Calculated properties

We ran MS-PBEl on L12 Pd₃Ti (remark: doubtful: the average over energy may be far from the value at the Fermi level itself, and can even change the other way) and found that its near-Fermi-level density of states (DOS, window half-width ≈ 0.4 eV) is 0.687 states/eV per atom.
We ran vdW-DF on As₃B₅InP₃ (Cm) and found that its near-Fermi-level density of states (DOS, window half-width ≈ 0.4 eV) is 0.112 states/eV per atom.
We ran PBEsol on a (010)-oriented lithium zinc orthogermanate surface (Pmn2₁) (d_slab = 11.0 Å) and found that its electron affinity χ is 2.9 eV.
When the (11-20) surface of Zr4GeC2As (P-6m2) (5.0 Å film) is calculated with r2SCAN, the near-Fermi-level density of states (DOS, window half-width ≈ 0.2 eV) is 0.393 states/eV per atom.
We ran AM05 on a Cd-on-vanadium substitution in ilmenite-type CuO₃V (R3̄) (1 out of 8) (remark: doubtful) and found that its net μ_spin per cell is 0.028 μB and its highest spin moment of any atom is 0.033 μB.
When a (100)-oriented Cu₄HfZn₄ surface (I4/mmm) (d_slab = 4.2 Å) is calculated with HSE06 (remark: doubtful: it includes the strain energy of another functional's geometry), the surface energy γ is 1.4 J/m^2.
We ran r2SCAN+SOC on neutral interstitial Sr in As₅Cu₆Sr₂ (I4/mmm) (26-atom supercell, referenced to the pure elements) (remark: doubtful: it includes the strain energy of another functional's geometry) and found that its E_form is 1.7 eV.
We ran HISS on a (0001)-oriented Ba₃CaSr₃ surface (P6₃/m) (d_slab = 13.7 Å) (remark: doubtful: it includes the strain energy of another functional's geometry) and found that its surface energy γ is 0.3 J/m^2.